compound & space group & system & method & average outward relaxation of the first-neighbor shell around the defect [Å] & largest displacement of a host atom [Å] \\
\hline
NiCuAl$_4$ & No. 164 & neutral V$_\text{Cu}$ defect, 24-atom supercell & r2SCAN meta-GGA & -0.025 & 0.051 \\
MnFeNi$_{14}$ & No. 123 & neutral V$_\text{Ni}$ defect (site 3 of 5), 32-atom supercell & r2SCAN meta-GGA & -0.020 & 0.024 \\
TaNb$_3$Mo$_4$ & No. 47 & neutral V$_\text{Mo}$ defect (next to 6 Nb and 2 Ta), 32-atom supercell & r2SCAN meta-GGA & -0.037 & 0.044 \\
Ba$_2$CdH$_6$ & No. 139 & neutral V$_\text{H}$ defect (2-fold site), 36-atom supercell & DFT (PBEsol) & -0.061 & 0.103 \\
Ti$_2$Ru$_3$Ir$_3$Al$_4$ & No. 44 & neutral V$_\text{Ru}$ defect (site 2 of 3), 24-atom supercell & r2SCAN meta-GGA & -0.014 & 0.058 \\
Rh$_2$Ni$_5$Al$_7$ & No. 10 & neutral V$_\text{Al}$ defect (site 4 of 4), 28-atom supercell & r2SCAN meta-GGA & -0.018 & 0.068 \\
Mg$_3$La$_4$ & No. 65 & neutral V$_\text{Mg}$ defect (site 1 of 2), 28-atom supercell & r2SCAN meta-GGA & -0.088 & 0.252 \\
CuAuSn & No. 216 & neutral Sn$_\text{Au}$ defect, 24-atom supercell & r2SCAN meta-GGA & -0.020 & 0.083 \\
CuInAl4O8 & F-43m & neutral Cu-on-Al antisite, 56-atom cell & r2SCAN meta-GGA & 0.180 & 0.210 \\
PbSn$_2$Te$_3$ & No. 71 & neutral V$_\text{Pb}$ defect, 30-atom supercell & r2SCAN meta-GGA & -0.029 & 0.219 \\
ScInGaN$_3$ & No. 5 & neutral Ga$_\text{In}$ defect (site 1 of 2), 48-atom supercell & r2SCAN meta-GGA & -0.079 & 0.142 \\
PbSnSSe & R3m & neutral S vacancy (next to 6 Pb), 32-atom cell & DFT (PBEsol) & -0.075 & 0.112 \\
Mg$_4$Rh$_5$Zn & No. 123 & neutral V$_\text{Mg}$ defect (8-fold site), 40-atom supercell & r2SCAN meta-GGA & -0.157 & 0.161 \\
Co$_2$Ni$_3$Al$_5$ & No. 123 & neutral V$_\text{Al}$ defect (site 3 of 3), 40-atom supercell & DFT (PBEsol) & -0.054 & 0.094 \\
GeSi5 & R3 & neutral Ge vacancy (site 2 of 2), 48-atom cell & DFT (PBEsol) & -0.459 & 0.520 \\
Ir$_2$ZnGa & No. 225 & neutral Ir$_\text{Zn}$ defect, 32-atom supercell & r2SCAN meta-GGA & 0.004 & 0.016 \\
SrPtSb & No. 187 & neutral V$_\text{Sb}$ defect, 24-atom supercell & r2SCAN meta-GGA & 0.156 & 0.156 \\
Ti$_5$Ru$_3$CoCu$_3$ & No. 99 & neutral V$_\text{Ru}$ defect (site 2 of 3), 48-atom supercell & r2SCAN meta-GGA & -0.018 & 0.092 \\
Ta4WMo3 & Pmmm & neutral Mo vacancy (site 1 of 2), 32-atom cell & r2SCAN meta-GGA & -0.044 & 0.046 \\
Nb$_2$WMoSe$_8$ & No. 1 & neutral V$_\text{Se}$ defect (site 5 of 8), 24-atom supercell & r2SCAN+rVV10 & -0.116 & 0.147 \\
HfCoPtIn & R3m & neutral Hf-on-Co antisite, 32-atom cell & DFT (PBEsol) & 0.110 & 0.123 \\
Ta$_2$Nb$_6$AsP$_7$ & No. 6 & neutral Ta$_\text{Nb}$ defect (site 2 of 6), 32-atom supercell & r2SCAN meta-GGA & -0.003 & 0.008 \\
BaSrMgTaO$_6$ & No. 216 & neutral Mg$_\text{Sr}$ defect, 40-atom supercell & r2SCAN meta-GGA & 0.023 & 0.217 \\
Sr$_2$Rh$_4$Sn$_3$Bi & No. 115 & neutral Sn$_\text{Rh}$ defect (site 2 of 3), 30-atom supercell & r2SCAN meta-GGA & 0.180 & 0.184 \\